Calculated properties

## diamond cubic Si (Fd-3m), vacancy of Si next to interstitial H, charge -1, C3v symmetry, local vibrational mode: the highest of 2, mainly a stretch of Si-H
HSE06 at r2SCAN's lattice results
remark: the ground state's spin is unsure
harmonic wavenumber for a supercell of 64 lattice sites with single-k-point sampling: 2094 1/cm

## free pair of neutral sodium and rubidium atoms, state: lowest found, energy reference: free atoms
scalar-relativistic ωB97M-V results
remark: not checked against measurements
interaction energy ΔE_int at 3 Å: -0.493 eV